Within r2SCAN meta-GGA, Ga2CS (space group I-42d) is found to have a static ε_r of 12.2. Within DFT (PBEsol), calcium magnesium silicide (CaMgSi) (space group F-43m) (remark: doubtful) is found to have a static ε_r of 17.4.